crystal; space group; method; shortest interatomic contact [Å]
Hf5TiN5; C2/m, No. 12; r²SCAN; 2.171
Sc2Ag2SnS6; C2/m, No. 12; r²SCAN; 2.546